First-principles data

## HfO2 [Pca21], Ti on Hf's site next to Y on Hf's site
HSE06 hybrid DFT results
remark: shallow levels aren't counted
lowest stable charge: -3 e

## ordered Hf0.5Zr0.5O2 [Pc, #7], F_O–La_Hf pair, ordered alloy
HSE06 hybrid DFT results
remark: shallow levels aren't counted
lowest stable charge: -2 e

## monoclinic zirconia [P21/c, #14], C_O–H_i pair
HSE06 hybrid DFT results
remark: shallow levels aren't counted
lowest stable charge: -3 e

## beta-Ga2O3 [C2/m], Li on Ga's site next to Zn on Ga's site
HSE06 hybrid DFT results
remark: shallow levels aren't counted
lowest stable charge: -3 e